## LiGe (R-3m)
DFT-r2SCAN results
formation energy: -0.22 eV atom⁻¹

## SbCl3 (#194)
r2SCAN+D4 results
formation energy: -0.90 eV atom⁻¹
measured: SbCl3 (Pnma): formation enthalpy -382.2 kJ/mol, or -0.9903 eV/atom (298.15 K)

## Sc(SCN)S (Pmmn)
r2SCAN+rVV10 results
formation energy: -0.94 eV atom⁻¹

## PbBr2 (#225)
DFT-r2SCAN results
formation energy: -1.03 eV atom⁻¹
measured: PbBr2 (PbCl2 type, Pnma): formation enthalpy -66.2 kcal/mol (298 K)

## Pb3SrTe2I4 (#164)
vdW-DF3-opt2 results
formation energy: -0.85 eV atom⁻¹

## NbK3Se4 (#217)
DFT-r2SCAN results
formation energy: -1.31 eV atom⁻¹

## PdOs2Re4C (#187)
DFT-r2SCAN results
formation energy: -0.01 eV atom⁻¹

## SnTi (#191)
DFT-r2SCAN results
formation energy: -0.29 eV atom⁻¹